First-principles data

Q: What does transition-state theory on optB88-vdW//r²SCAN+rVV10 give for the reaction Hf(NMe2)4 → Hf(NMe2)3* + NMe2* (Hf(NMe2)4 = tetrakis(dimethylamido)hafnium) at a full inhibitor layer of (dimethylamino)trimethylsilane (bound by SiMe3(NMe2) + H* → SiC3H9* + C2H7N; 3.1 per nm²) on OH-terminated monoclinic HfO2(-111) (2.3 terminal and 2.3 bridging OH nm⁻²) (A = 1.31 nm², P = 10 Pa) (remark: not checked against measurements; from a constrained structure, not a true saddle; with estimated vibrations)?
A: The log10 of the first-order rate constant for reaction of the adsorbed species, in s⁻¹, at 250 °C is -40.1.